formula & symmetry & theory & Lu 5d partial density of states at the Fermi level per eV per Lu atom & Lu 4f partial density of states at the Fermi level per eV per Lu atom & Pd 4d partial density of states at the Fermi level per eV per Pd atom & Cu 3d partial density of states at the Fermi level per eV per Cu atom & Cd 4d partial density of states at the Fermi level per eV per Cd atom \\
\hline
LuPdCuCd & F-43m & r2SCAN meta-GGA & 0.89 & 0.002 & 0.16 & 0.077 & 0.010 \\